Simulation summary

r²SCAN gives Hf3Al2 (P42/mnm) a G of 75 GPa and a Young's modulus of 187 GPa. r²SCAN+DMFT at 600 K with no U on the anions predicts that Ti₃InN₂ (P6₃/mmc) has a ratio of DMFT to DFT optical spectral weight up to 0.5 eV of 101 %, a DMFT luminous transmittance of a 10 nm thick film of 26.1 %, a DMFT solar absorptance of a flat metal surface of 40 %, a DMFT absorption coefficient at 633 nm of 72.5 per μm, a 633 nm optical reflectivity within DMFT of 60 % and a calculated paramagnetic-state gap in the dynamical mean-field theory calculation of optical properties of 0.0 eV. r²SCANh predicts that P₂Te₃O₁₁ (P2₁/c) (remark: without LO-TO splitting) has a highest Γ-point phonon frequency of 1190 1/cm. r²SCAN predicts that NbRhO₄ (C2/m) has a ρ of 5.52 g/cm³, an energy above the convex hull of competing phases of 55 meV/atom and an E_coh per atom of 5.90 eV atom⁻¹. r²SCAN predicts that a (001)-oriented scheelite WSrO₄ surface (I4₁/a) has a VBM depth below vacuum (semi-local functional) of 7.60 eV and a χ (semilocal DFT) of 2.65 eV. r²SCAN+DMFT at 600 K with no U on the anions gives MnBaTeO₆ (P312) (double counting: following, kelvin: 600, wavelength: 200) a calculated paramagnetic-state gap in the dynamical mean-field theory calculation of optical properties of 2.0 eV. r²SCAN predicts that BiSn₄In (C2/m) has a B_0 of 34 GPa. r²SCAN, calibrated gives Fe₄Bi₂O₉ (Pbam) a δ_IS(⁵⁷Fe) of 0.40 mm/s.